HSE06 gives HfZrPd2Au4 [P2/c] a calculated band gap of 0.00 eV.